Calculated properties

At the r2SCAN+rVV10 level, the reaction Ru(tmm)(CO)3 → Ru(tmm)(CO)2* + CO* (Ru(tmm)(CO)3 = tricarbonyl(trimethylenemethane)ruthenium) at a full inhibitor layer of imidazole (bound by imidazole → C3H3N2* + ½ H2; 4.4 per nm²) on bare Ru(0001) slab (1.57 nm² cell) (remark: a spectator ligand has slipped on or left its metal; the inhibitors move aside, over an unknown barrier) shows a Bader net atomic charge of the reacting C at the saddle point of 0.64 e.